Calculated properties

Formula	System	Theory	Remark	Minimum Hf–O bond length [Å]	Longest Hf–O bond [Å]	r(Hf_surf–C_ads) [Å]
hydroxylated (-111) face of monoclinic-phase HfO2 bearing 2.3 terminal and 2.3 bridging OH groups per square nanometer	surface Hf atom (bonded to 5 O, and to C of the adsorbate; 1.8 Å below the adsorbate-free surface's top heavy atom) beside intact adsorbed CF2, coverage 0.76 per nm²	r2SCAN+rVV10	at best metastable, as a reacted form is lower; a bond of the surface opens	2.01	2.26	2.35